DFT results

hexagonal boron nitride, silicon–silicon complex (Si_B–Si_B), at the experimental lattice parameters, charge state 0 / r2SCAN / average Bader charge of 2 B atoms 3.7 Å from the defect center: 2.21 e / Bader partial charge q on one nitrogen atom lying 3.7 Å from the defect center: -2.20 e / Bader partial charge q on one nitrogen atom lying 3.9 Å from the defect center: -2.20 e / Bader partial charge q on one boron atom lying 4.0 Å from the defect center: 2.21 e